Task: estimate the HSE06 on r2SCAN+rVV10 geometries result for a free-standing (100) film of 6 cation layers cut from polar orthorhombic (Pca21) ZrO2 (polar axis c, with 1 HF taken up on each face per 26 Å² cell) (remark: not checked against measurements; sensitive to the arrangement of H).
Answer: magnitude of the difference between its faces' vacuum levels 0.00 eV and change in ionisation energy from the bare film (from the bulk band edge, mean of both faces) 0.24 eV